First-principles data

[transition-state theory on optB88-vdW//r²SCAN+rVV10] clean (110) facet of Mo, bis(acetylacetonato)dioxomolybdenum adsorbed on a full inhibitor layer of aniline (bound by aniline → C6H6N* + ½ H2; 2.6 per nm²), 10 Pa gas pressure, 1.54 nm² cell (remark: not checked against measurements; with estimated vibrations): log10(θ) at adsorption-desorption equilibrium for the intact molecule, 250 °C, reactions ignored = -2.7
[PBE0-D3(BJ)//ωB97X-D3(BJ)] electron-induced loss of a singly charged fluorine cation from gas-phase SeF6 leaving neutral SeF5 and 2 free electrons (remark: not checked against measurements): thermodynamic threshold energy at 0 K = 20.91 eV
[r²SCAN+rVV10] reorganized amorphous SiO2 surface with free OH sites after HCl adsorption to a coverage of 2.8 nm⁻², surface unit cell of 1.45 nm² (remark: a rebuilt layer, which a real surface needn't reach; one patch of a glass that a learned potential made): number of cleaved back bonds in the supercell = 3
[DFT (r2SCAN)] amorphous indium-zinc oxide (1:1 In:Zn), Zn atom (bonded to 4 O; 3.69 Å from the defect) at an O vacancy (charge 0; the missing O was bonded to 2 In and 1 Zn; nearest metals In at 1.7 Å, Zn at 1.7 Å, In at 1.8 Å, Zn at 3.4 Å and Zn at 3.5 Å) (remark: such values missed their lab check; a learned potential made the glass): ⁶⁷Zn quadrupole coupling C_Q (eQV_zz/h) = -20.0 MHz, quadrupolar asymmetry = 0.50